Calculated properties

the aqueous oxidation of the Ge-Ge bond of GeH(GeH3)(OH)-GeH3 (a cluster model of germanium) by H2O2 with HCl, 3 further explicit waters, etchant at 1 mol/L, its parts already together, multistep oxidation / r2SCAN-D4/SMD//B3LYP-D4 (remark: this method missed its lab check) / G(reactant complex) − G(separated reactants) at 25 °C 5.4 kJ/mol / Gibbs free energy of the first intermediate (adduct) relative to the separated reactants at 25 °C 12.4 kJ/mol / relative Gibbs energy of the adduct INT2 (25 °C, separated reactants as zero) 28.6 kJ/mol / Gibbs energy of the third transition state relative to the separated reactants (2 Ge-O bonds form, Ge-Ge breaks, O-O breaks and H transfer, 25 °C) 87.2 kJ/mol / ΔG of the product complex vs. separated reactants (25 °C) -364.6 kJ/mol